Simulation summary

[HSE] NaLaPI (#123): calculated bandgap energy = 0.71 eV
[LDA] Ga2TaNbO8 (I-4m2): average volume per atom = 10.8 Å3/atom
[GGA-PBEsol] Ca3ZnO4 (#123): lowest q = 0 optical phonon frequency ν_opt (minus sign if imaginary) = -162.6 cm^-1
[LDA] Cs2Pb2ClBr5 (#42): calculated bandgap energy = 1.55 eV